DFT results

Calculations on Zr2VN2 (C2/m) with PBEsol yield a D(E) averaged from about 0.2 eV below to about 0.2 eV above EF of 0.406 states/eV per atom, an arithmetic mean of the Voigt and Reuss shear moduli of 131.5 GPa, a polycrystalline Young's modulus (Hill) of 328.0 GPa, a Poisson's ratio (Hill) of 0.247, a speed of sound (longitudinal, polycrystalline) of 7.555 km s⁻¹ and a shear sound speed (polycrystalline) of 4.377 km s⁻¹. Calculations on Hf3Rh2PdAl3 (P-62m) with BEEF-vdW yield a D(E) averaged from about 0.2 eV below to about 0.2 eV above EF of 0.471 states/eV per atom. With OFR2, we obtain for CaLa2Ag6 (P6/mmm) a D(E) averaged from about 0.2 eV below to about 0.2 eV above EF of 0.746 states/eV per atom. Calculations on a (10-10) film of Fe3Ga (about 13 Å thick, with Ni for the outermost Fe) with PBEsol yield a D(E) averaged from about 0.2 eV below to about 0.2 eV above EF of 0.823 states/eV per atom, an electron spin polarization in an energy window around EF of -27.90 % and a largest single-site spin moment (m_max) of 2.373 μB. With mBEEF, we obtain for the (101) surface of Ti2Pd3Ag (P4/mmm) (11.0 Å film) a D(E) averaged from about 0.2 eV below to about 0.2 eV above EF of 0.937 states/eV per atom. With vdW-DF3-opt1, we obtain for the (110) surface of MoIr3Al2 (P4/mmm) (10.2 Å film) a D(E) averaged from about 0.2 eV below to about 0.2 eV above EF of 0.661 states/eV per atom. With PBEsol, we obtain for a (11-20) film of SrAu2Ga2Sn (about 9 Å thick, with Cd for the outermost Au) a D(E) averaged from about 0.2 eV below to about 0.2 eV above EF of 0.402 states/eV per atom. With r²SCAN+SOC, we obtain for a (100)-oriented surface of Zr2AgAl2 (P4/mbm) (film 9.9 angstroms in thickness) a D(E) averaged from about 0.2 eV below to about 0.2 eV above EF of 0.647 states/eV per atom. With PBEsol, we obtain for a (010) slab of Nb3WMo2 (~8 Å thick ({100} of the parent tetragonal lattice)) a D(E) averaged from about 0.2 eV below to about 0.2 eV above EF of 1.045 states/eV per atom. Calculations on PtNb2Te6 (C2/m) with vdW-DF-C09 yield a D(E) averaged from about 0.2 eV below to about 0.2 eV above EF of 0.274 states/eV per atom. With LDA, we obtain for a (10-10) slab of Ti6SnSb2 (film thickness ~12 Å, plane indexed on the ordered lattice, Ta replacing the outermost Ti atoms) a D(E) averaged from about 0.2 eV below to about 0.2 eV above EF of 0.923 states/eV per atom. With HSE06, we obtain for a (11-20) film of SrCu3 (about 10 Å thick) (remark: doubtful) a D(E) averaged from about 0.2 eV below to about 0.2 eV above EF of 0.420 states/eV per atom. Calculations on a (110)-oriented surface of AgTeSe4 (P2/c) (film 4.0 angstroms in thickness) with r2SCAN yield a D(E) averaged from about 0.2 eV below to about 0.2 eV above EF of 0.261 states/eV per atom. With HSE06, we obtain for a (110) slab of Cu4Al (parent-cubic {210} orientation, thickness of about 12 Å, with replacement of the outermost copper by iridium) a D(E) averaged from about 0.2 eV below to about 0.2 eV above EF of 0.346 states/eV per atom. With LDA, we obtain for a (10-10)-oriented surface of ReB2-type ruthenium diboride (P63/mmc) (film 10.0 angstroms in thickness) a D(E) averaged from about 0.2 eV below to about 0.2 eV above EF of 0.370 states/eV per atom. Calculations on a (10-10)-oriented surface of Sc3PtGa2Al3 (P-62m) (film 11.5 angstroms in thickness) with v2-sregTM yield a D(E) averaged from about 0.2 eV below to about 0.2 eV above EF of 0.622 states/eV per atom. Calculations on a (100)-oriented surface of Ti2TaW2Mo4 (C2/m) (film 19.1 angstroms in thickness) with r²SCAN+SOC yield a D(E) averaged from about 0.2 eV below to about 0.2 eV above EF of 0.808 states/eV per atom. Calculations on a (010)-oriented surface of V5Co (Cmmm) (film 18.3 angstroms in thickness) with PBEsol yield a D(E) averaged from about 0.2 eV below to about 0.2 eV above EF of 1.207 states/eV per atom. Calculations on a (110)-oriented surface of L10 PtHg (film 12.6 angstroms in thickness) with r²SCAN+rVV10 (remark: doubtful) yield a D(E) averaged from about 0.2 eV below to about 0.2 eV above EF of 0.339 states/eV per atom. With HSE06, we obtain for a (100)-oriented surface of Fe7Si (I4/mmm) (film 9.8 angstroms in thickness) a D(E) averaged from about 0.2 eV below to about 0.2 eV above EF of 0.360 states/eV per atom, an electron spin polarization in an energy window around EF of -28.31 % and a largest single-site spin moment (m_max) of 3.060 μB. Calculations on a (101)-oriented surface of Ti3Sb (I4/mcm) (film 7.0 angstroms in thickness) with r2SCAN yield a D(E) averaged from about 0.2 eV below to about 0.2 eV above EF of 1.076 states/eV per atom. Calculations on a (100)-oriented surface of ZrPd5Ag2 (I4/mmm) (film 4.0 angstroms in thickness) with r2SCAN (remark: doubtful) yield a D(E) averaged from about 0.2 eV below to about 0.2 eV above EF of 0.333 states/eV per atom. With HSE06, we obtain for a (111)-oriented surface of Ti6Sn2O (Fm-3m) (film 4.8 angstroms in thickness) a D(E) averaged from about 0.2 eV below to about 0.2 eV above EF of 0.663 states/eV per atom. With r2SCAN, we obtain for a (100)-oriented surface of ScTiN (Pnma) (film 10.6 angstroms in thickness) (remark: doubtful: the cells may differ in a second way, such as a distortion that only some of them made, so their differences needn't come from the stated change) a D(E) averaged from about 0.2 eV below to about 0.2 eV above EF of 0.686 states/eV per atom. Calculations on the (001) surface of NdP5 (P21/m) (10.4 Å film) with PBEsol+SOC (remark: doubtful: the result may owe much to the strain of another method's geometry) yield a D(E) averaged from about 0.2 eV below to about 0.2 eV above EF of 0.725 states/eV per atom. With r2SCAN, we obtain for a (100)-oriented surface of Pt8Ni (I4/mmm) (film 4.1 angstroms in thickness) a D(E) averaged from about 0.2 eV below to about 0.2 eV above EF of 1.025 states/eV per atom, an electron spin polarization in an energy window around EF of -43.42 % and a largest single-site spin moment (m_max) of 1.092 μB. Calculations on a (010)-oriented surface of W2CoNi (C2/m) (film 5.5 angstroms in thickness) with HSE06 yield a D(E) averaged from about 0.2 eV below to about 0.2 eV above EF of 0.507 states/eV per atom, an electron spin polarization in an energy window around EF of 14.36 % and a largest single-site spin moment (m_max) of 2.052 μB. With LDA, we obtain for a (110)-oriented surface of TiNi4 (I4/m) (film 15.9 angstroms in thickness) a D(E) averaged from about 0.2 eV below to about 0.2 eV above EF of 1.179 states/eV per atom. Calculations on a (100)-oriented surface of Pd5Ag4 (I4/mmm) (film 16.8 angstroms in thickness) with HSE06 yield a D(E) averaged from about 0.2 eV below to about 0.2 eV above EF of 0.376 states/eV per atom. Calculations on NbWS3Se (Pm) with HISS yield a D(E) averaged from about 0.2 eV below to about 0.2 eV above EF of 0.287 states/eV per atom. Calculations on a (110)-oriented surface of Ni2GaSi (P4/mmm) (film 7.9 angstroms in thickness) with r2SCAN yield a D(E) averaged from about 0.2 eV below to about 0.2 eV above EF of 0.482 states/eV per atom. Calculations on Au3Bi5Sb (P31m) with HSE06 yield a D(E) averaged from about 0.2 eV below to about 0.2 eV above EF of 0.409 states/eV per atom.